Within BLYP+D3(BJ), trigonal Mg₂SeTe (space group P3m1) (-1.5% biaxial strain parallel to (0001)) is found to have an energy relative to the unstrained cell of 3.268 meV/atom and a mean in-plane stress, positive in tension of -1.249 GPa.
gamma''-NbNi3 (space group I4/mmm) (+1% uniaxial strain along [110]) was studied in PET-OMat-S (machine-learned potential), where its energy relative to the unstrained cell equals 0.892 meV/atom and its uniaxial stress, positive in tension equals 2.272 GPa.
wurtzite zinc sulphide (space group P6₃mc) (+1.2% [112̄0] uniaxial strain) was studied in GGA-PBEsol, where its energy relative to the unstrained cell equals 0.598 meV/atom and its uniaxial stress, positive in tension equals 1.097 GPa.
Within DFT-LDA, CdI2-type hafnium disulphide (+2% [11̄00] uniaxial strain) is found to have an energy relative to the unstrained cell of 3.452 meV/atom and a uniaxial stress, positive in tension of 2.818 GPa.